DFT results

fluorite-type cobalt disilicide, Cr substitutional on Co (Cr_Co), sublattice concentration 1/8; LDA (remark: doubtful: it includes the strain energy of another functional's geometry); substitution energy E_sub: 2.4 eV
TiHf₂Te₆ (P-3m1), I substitutional on Te (I_Te) (site 1 of 3), sublattice concentration 1/24; MACE-MPA-0 (machine-learned potential) (remark: doubtful: it includes the strain energy of another functional's geometry); substitution energy E_sub: -0.2 eV